Calculated properties

According to HSE06, a neutral Cd vacancy defect in CdSn2S3 (Imm2) (30-atom cell, from the pure elements) (remark: doubtful: it includes the strain energy of another functional's geometry) has an energy of formation of 2.0 eV.
According to r2SCAN+rVV10, a neutral Ge vacancy (site 6 of 8) in TaMo2RuGe8 (Pm) (24-atom cell, from the pure elements) has an energy of formation of 1.7 eV.